Simulation summary

Compound	Symmetry	Functional	Energy of formation [eV per atom]
ordered Sc0.25In0.25Ga0.5BN2	C2	PBEsol	-0.78